Simulation summary

When tetragonal NbTa2 (I4/mmm, tetragonal) is calculated with vdW-DF-cx (remark: doubtful: it includes the strain energy of another functional's geometry), the ΔEf is 0.00 eV atom⁻¹.
When triclinic FeNi3Pd (P-1, triclinic) is calculated with PBEsol, the ΔEf is -0.02 eV atom⁻¹.
When CGaV2 MAX phase is calculated with PET-OMat-S (machine-learned potential), the ΔEf is -0.55 eV atom⁻¹.
When monoclinic AsBa2SbZn (P21/m, monoclinic) is calculated with SevenNet-0 (machine-learned potential), the ΔEf is -0.93 eV atom⁻¹.
When tetragonal Ir2SbSnSr (P4/nmm, tetragonal) is calculated with PBEsol, the ΔEf is -0.48 eV atom⁻¹.
When monoclinic Nb2S6W (C2/m, monoclinic) is calculated with rVV10, the ΔEf is -0.99 eV atom⁻¹.
When orthorhombic CoIr2Sc3 (Cmmm, orthorhombic) is calculated with HSE06 (remark: doubtful: it includes the strain energy of another functional's geometry), the ΔEf is -1.01 eV atom⁻¹.
When Mg3Pb4S3Se4 (R3m) is calculated with rSCAN (remark: doubtful: it includes the strain energy of another functional's geometry), the ΔEf is -1.00 eV atom⁻¹.
We ran PBEsol on Ag7Au2Cu6 (R3) and found that its ΔEf is 0.18 eV atom⁻¹.
When tetragonal AgAlGaLiS4 (I-4, tetragonal) is calculated with HSE06, the ΔEf is -1.04 eV atom⁻¹.
When orthorhombic O3Sn2Zn (Pmmn, orthorhombic) is calculated with rVV10, the ΔEf is -1.32 eV atom⁻¹.
We ran r2SCAN+D3(BJ) on a nanosheet of monoclinic MnTaTe2 (P21/c, monoclinic) (1 layer) (remark: doubtful) and found that its ΔEf is -0.25 eV atom⁻¹.